First-principles data

| Formula | Space group | Theory | Result |
|---|---|---|---|
| yttrium(III) selenide | R-3m | r2SCAN+D4 | exfoliation energy 11.8 meV/Å²; exfoliation energy without the dispersion term 3.33 meV/Å² |
| Bi2Se2S | R-3m | r2SCAN+D4 | exfoliation energy 15.4 meV/Å²; exfoliation energy without the dispersion term 4.29 meV/Å² |
| rhombohedral bismuth telluride | R-3m | vdW-DF-cx | exfoliation energy 23.9 meV/Å²; depth of a free layer's highest filled level below the vacuum's 5.465 eV; net moment of a free layer 0 μB per nm²; calculated excess of a free layer's least direct gap over its band gap 0.22 eV; calculated excess of a free layer's band gap over the crystal's 0.79 eV |
| tellurantimony (antimony telluride) | - | r2SCAN+D4 | exfoliation energy 16.5 meV/Å²; exfoliation energy without the dispersion term 5.6 meV/Å² |
| manganese chromium oxide MnCr2O8 | C2/m | r2SCAN+rVV10 | exfoliation energy 17.4 meV/Å² |
| yttrium bismuth telluride YBiTe3 | R3m | vdW-DF-cx | exfoliation energy 25.9 meV/Å²; depth of a free layer's highest filled level below the vacuum's 5.558 eV; net moment of a free layer 0 μB per nm²; calculated excess of a free layer's least direct gap over its band gap 0.00 eV; calculated excess of a free layer's band gap over the crystal's 0.34 eV |
| MnGe2Te4 | R-3m | r2SCAN+rVV10 | exfoliation energy 20.9 meV/Å² |
| 1T-platinum ditelluride | - | r2SCAN+D4 | exfoliation energy 23.2 meV/Å² |